Simulation summary

Within PBE, GaAlSbBi (Pmm2) is found to have a shear modulus (VRH average) of 23.98 GPa, a modulus of elasticity (Hill average) of 60.36 GPa, a Poisson's ratio (Hill) of 0.259, a polycrystalline longitudinal sound velocity of 3.630 km s⁻¹, a v_t (polycrystal) of 2.071 km s⁻¹ and a Debye temperature (elastic) of 216.4 K. Within PBE, Bi2AlGa (P-4m2, tetragonal) (remark: doubtful) is found to have a shear modulus (VRH average) of 15.84 GPa, a modulus of elasticity (Hill average) of 41.59 GPa, a stiffness matrix element C11 of 55.69 GPa, a stiffness matrix element C12 of 28.94 GPa, a stiffness matrix element C13 of 27.38 GPa and a stiffness matrix element C33 of 55.45 GPa. Within PET-MAD-S 1.6 (machine-learned potential), AuScC (P63mc, hexagonal) is found to have a shear modulus (VRH average) of 40.68 GPa, a modulus of elasticity (Hill average) of 108.3 GPa, a stiffness matrix element C11 of 146.5 GPa, a stiffness matrix element C12 of 83.54 GPa, a stiffness matrix element C13 of 86.39 GPa and a stiffness matrix element C33 of 155.8 GPa. Cu7Ag2NiPd2 (Pmm2, orthorhombic) was studied in MACE-MPA-0 (machine-learned potential), where its shear modulus (VRH average) equals 45.09 GPa, its modulus of elasticity (Hill average) equals 121.3 GPa, its Poisson's ratio (Hill) equals 0.345, its polycrystalline longitudinal sound velocity equals 4.466 km s⁻¹, its v_t (polycrystal) equals 2.174 km s⁻¹ and its Debye temperature (elastic) equals 305.3 K. Within SevenNet-l3i5 (machine-learned potential), FeCuCa2O4 (P4/mmm, tetragonal) is found to have a shear modulus (VRH average) of 55.00 GPa, a modulus of elasticity (Hill average) of 142.1 GPa, a stiffness matrix element C11 of 256.0 GPa, a stiffness matrix element C12 of 142.9 GPa, a stiffness matrix element C13 of 32.64 GPa and a stiffness matrix element C33 of 164.6 GPa. Within PET-OMat-S (machine-learned potential), WNiF6 (R-3, rhombohedral) is found to have a shear modulus (VRH average) of 20.40 GPa, a modulus of elasticity (Hill average) of 47.54 GPa, a stiffness matrix element C11 of 44.07 GPa, a stiffness matrix element C12 of -3.18 GPa, a stiffness matrix element C13 of 23.58 GPa and a stiffness matrix element C33 of 68.05 GPa. Within PBEsol, GaScCu2O4 (P-3m1, trigonal) is found to have a shear modulus (VRH average) of 50.16 GPa, a modulus of elasticity (Hill average) of 135.7 GPa, a stiffness matrix element C13 of 109.0 GPa, a stiffness matrix element C33 of 440.6 GPa and a stiffness matrix element C44 of 22.89 GPa. ZnLi3 (Fm-3m, cubic) (on the lattice of Li3Au) was studied in PET-OMat-S (machine-learned potential), where its shear modulus (VRH average) equals 8.48 GPa, its modulus of elasticity (Hill average) equals 23.01 GPa, its stiffness matrix element C11 equals 29.80 GPa, its stiffness matrix element C12 equals 25.27 GPa, its stiffness matrix element C44 equals 18.76 GPa and its Poisson's ratio (Hill) equals 0.357. CuPtTe2 (P4/mmm, tetragonal) was studied in PET-OMat-S (machine-learned potential), where its shear modulus (VRH average) equals 18.53 GPa, its modulus of elasticity (Hill average) equals 52.03 GPa, its stiffness matrix element C11 equals 114.3 GPa, its stiffness matrix element C12 equals 109.7 GPa, its stiffness matrix element C13 equals 47.29 GPa and its stiffness matrix element C33 equals 177.7 GPa. ZrHfN2 (P4/mmm) was studied in MACE-MPA-0 (machine-learned potential), where its shear modulus (VRH average) equals 124.4 GPa, its modulus of elasticity (Hill average) equals 322.9 GPa, its stiffness matrix element C11 equals 419.0 GPa, its stiffness matrix element C12 equals 224.9 GPa, its stiffness matrix element C13 equals 151.0 GPa and its stiffness matrix element C33 equals 507.7 GPa. GaRu3 (I4/mmm, tetragonal) was studied in PET-OMat-S (machine-learned potential), where its shear modulus (VRH average) equals 66.71 GPa, its modulus of elasticity (Hill average) equals 182.8 GPa, its stiffness matrix element C11 equals 287.6 GPa, its stiffness matrix element C12 equals 242.1 GPa, its stiffness matrix element C13 equals 178.8 GPa and its stiffness matrix element C33 equals 340.4 GPa. Ge2V2Te5 (P-3m1) was studied in PET-OMat-S (machine-learned potential), where its shear modulus (VRH average) equals 14.79 GPa, its modulus of elasticity (Hill average) equals 37.34 GPa, its stiffness matrix element C11 equals 45.48 GPa, its stiffness matrix element C12 equals 14.86 GPa, its stiffness matrix element C13 equals 17.70 GPa and its stiffness matrix element C33 equals 44.26 GPa. Cu2S (Cmcm, orthorhombic) was studied in r2SCAN+rVV10, where its shear modulus (VRH average) equals 24.47 GPa, its modulus of elasticity (Hill average) equals 64.93 GPa, its Poisson's ratio (Hill) equals 0.327, its polycrystalline longitudinal sound velocity equals 4.128 km s⁻¹, its v_t (polycrystal) equals 2.095 km s⁻¹ and its Debye temperature (elastic) equals 278.6 K. When Cu2S (phase not stated) is measured, the Debye temperature is 145 K. Y2LaN3 (P-3m1, trigonal) was studied in MACE-MPA-0 (machine-learned potential), where its shear modulus (VRH average) equals 93.31 GPa, its modulus of elasticity (Hill average) equals 229.5 GPa, its stiffness matrix element C11 equals 264.1 GPa, its stiffness matrix element C12 equals 74.96 GPa, its stiffness matrix element C13 equals 76.84 GPa and its stiffness matrix element C33 equals 289.7 GPa. Within MACE-MPA-0 (machine-learned potential), ScYN2 (P4/mmm) (on the lattice of ScInN2) is found to have a shear modulus (VRH average) of 162.6 GPa, a modulus of elasticity (Hill average) of 395.5 GPa, a stiffness matrix element C11 of 455.2 GPa, a stiffness matrix element C12 of 148.8 GPa, a stiffness matrix element C13 of 106.4 GPa and a stiffness matrix element C33 of 460.8 GPa. Within SevenNet-l3i5 (machine-learned potential), VLaO2S (P4/mmm, tetragonal) is found to have a shear modulus (VRH average) of 42.39 GPa, a modulus of elasticity (Hill average) of 116.5 GPa, a stiffness matrix element C11 of 230.7 GPa, a stiffness matrix element C12 of 207.3 GPa, a stiffness matrix element C13 of 74.09 GPa and a stiffness matrix element C33 of 239.6 GPa. Within MACE-MPA-0 (machine-learned potential), CuAu-I-type Ga2AsSb is found to have a shear modulus (VRH average) of 27.45 GPa, a modulus of elasticity (Hill average) of 69.80 GPa, a stiffness matrix element C11 of 92.54 GPa, a stiffness matrix element C12 of 17.77 GPa, a stiffness matrix element C13 of 40.24 GPa and a stiffness matrix element C33 of 76.61 GPa. Within rigid-ion Morse (force field), rutile TiO2 is found to have a shear modulus (VRH average) of 131.7 GPa, a modulus of elasticity (Hill average) of 330.9 GPa, a stiffness matrix element C11 of 348.0 GPa, a stiffness matrix element C12 of 160.3 GPa, a stiffness matrix element C13 of 144.8 GPa and a stiffness matrix element C33 of 456.6 GPa. In the lab, it shows a shear modulus of 113.6 GPa (rutile, 298 K), a Young's modulus of 293 GPa (rutile, isotropic average), a C11 of 266 GPa (rutile, single crystal), a C12 of 173.3 GPa (rutile, single crystal), a C13 of 147 GPa (rutile, single crystal) and a C33 of 484 GPa (rutile, single crystal, 293 K). Within MACE-MPA-0 (machine-learned potential), In2LuScO6 (P-3m1, trigonal) is found to have a shear modulus (VRH average) of 56.11 GPa, a modulus of elasticity (Hill average) of 150.1 GPa, a stiffness matrix element C11 of 236.6 GPa, a stiffness matrix element C12 of 149.4 GPa, a stiffness matrix element C13 of 101.7 GPa and a stiffness matrix element C33 of 215.3 GPa. AlGa3P3Sb (Amm2, orthorhombic) was studied in PET-MAD-S 1.6 (machine-learned potential), where its shear modulus (VRH average) equals 40.33 GPa, its modulus of elasticity (Hill average) equals 101.2 GPa, its Poisson's ratio (Hill) equals 0.254, its Vickers hardness (empirical model) equals 6.089 GPa, its polycrystalline longitudinal sound velocity equals 5.412 km s⁻¹ and its v_t (polycrystal) equals 3.107 km s⁻¹. FeMoGe (P-62m, hexagonal) was studied in PET-OMat-S (machine-learned potential) (remark: not the ground state), where its shear modulus (VRH average) equals 71.94 GPa, its modulus of elasticity (Hill average) equals 188.1 GPa, its stiffness matrix element C11 equals 251.4 GPa, its stiffness matrix element C12 equals 91.41 GPa, its stiffness matrix element C13 equals 134.9 GPa and its stiffness matrix element C33 equals 242.4 GPa. Within PET-OMAD-S (machine-learned potential), GaIn3Te3Se (Immm, orthorhombic) is found to have a shear modulus (VRH average) of 19.15 GPa, a modulus of elasticity (Hill average) of 50.80 GPa, a Poisson's ratio (Hill) of 0.326, a polycrystalline longitudinal sound velocity of 3.314 km s⁻¹, a v_t (polycrystal) of 1.684 km s⁻¹ and a Debye temperature (elastic) of 187.5 K. Within MACE-MPA-0 (machine-learned potential), Ga3P2As (P3m1, trigonal) is found to have a shear modulus (VRH average) of 41.28 GPa, a modulus of elasticity (Hill average) of 105.2 GPa, a stiffness matrix element C11 of 138.3 GPa, a stiffness matrix element C12 of 50.37 GPa, a stiffness matrix element C13 of 43.48 GPa and a stiffness matrix element C33 of 146.2 GPa. AuBiS4 (P2/m) was studied in SevenNet-l3i5 (machine-learned potential), where its shear modulus (VRH average) equals 10.33 GPa and its modulus of elasticity (Hill average) equals 26.06 GPa. Within PET-OMat-S (machine-learned potential), RuCuAl2 (P4/mmm) is found to have a shear modulus (VRH average) of 86.38 GPa, a modulus of elasticity (Hill average) of 218.3 GPa, a stiffness matrix element C11 of 244.7 GPa, a stiffness matrix element C12 of 115.8 GPa, a stiffness matrix element C13 of 103.3 GPa and a stiffness matrix element C33 of 250.7 GPa. ZrTaC (P3m1, trigonal) was studied in MACE-MPA-0 (machine-learned potential), where its shear modulus (VRH average) equals 48.86 GPa, its modulus of elasticity (Hill average) equals 132.9 GPa, its stiffness matrix element C11 equals 298.9 GPa, its stiffness matrix element C12 equals 97.81 GPa, its stiffness matrix element C13 equals 89.44 GPa and its stiffness matrix element C33 equals 273.3 GPa. Within PET-OMat-S+D3(BJ) (machine-learned potential), Mo2Se3Te (P-6m2) (P3m1 order with 15% unlike pairs) is found to have a shear modulus (VRH average) of 32.57 GPa, a modulus of elasticity (Hill average) of 80.96 GPa, a highest Gamma-point phonon wavenumber of the calculated cell of 342.1 1/cm, a relative energy taking the P3m1 atomic ordering with 6% unlike-species pairs as zero of 0.010 meV atom⁻¹ and a Poisson's ratio (Hill) of 0.243. Within PET-MAD-S 1.6 (machine-learned potential), TaSi4C5 (P3m1) is found to have a shear modulus (VRH average) of 142.9 GPa, a modulus of elasticity (Hill average) of 348.6 GPa, a stiffness matrix element C11 of 428.9 GPa, a stiffness matrix element C12 of 94.13 GPa, a stiffness matrix element C13 of 84.26 GPa and a stiffness matrix element C33 of 484.9 GPa. Within LDA, rock-salt LaN (Fm-3m, cubic) is found to have a shear modulus (VRH average) of 75.90 GPa, a modulus of elasticity (Hill average) of 192.2 GPa, a stiffness matrix element C11 of 241.1 GPa, a stiffness matrix element C12 of 84.73 GPa, a stiffness matrix element C44 of 74.41 GPa and a Poisson's ratio (Hill) of 0.266. rock-salt CdS (Fm-3m) was studied in PBEsol, where its shear modulus (VRH average) equals 42.54 GPa, its modulus of elasticity (Hill average) equals 109.8 GPa, its stiffness matrix element C11 equals 160.8 GPa, its stiffness matrix element C12 equals 50.15 GPa, its stiffness matrix element C44 equals 35.66 GPa and its Poisson's ratio (Hill) equals 0.290. Experimentally, CdS (P63mc) has a Young's modulus of 42 GPa. Experimentally, CdS (hexagonal, P63mc) has a shear modulus of 15 GPa (293 K, polycrystal average from single-crystal data) and a Poisson's ratio of 0.38 (polycrystal, 293 K). Cu3AgTi2 (P3m1, trigonal) was studied in SevenNet-0 (machine-learned potential), where its shear modulus (VRH average) equals 10.44 GPa, its modulus of elasticity (Hill average) equals 30.31 GPa, its stiffness matrix element C11 equals 129.8 GPa, its stiffness matrix element C12 equals 127.7 GPa, its stiffness matrix element C13 equals 80.13 GPa and its stiffness matrix element C33 equals 131.2 GPa. NiCo2Ru3 (P-3m1, trigonal) was studied in SevenNet-0 (machine-learned potential), where its shear modulus (VRH average) equals 40.03 GPa, its modulus of elasticity (Hill average) equals 113.9 GPa, its stiffness matrix element C11 equals 325.3 GPa, its stiffness matrix element C12 equals 218.3 GPa, its stiffness matrix element C13 equals 190.3 GPa and its stiffness matrix element C33 equals 352.1 GPa.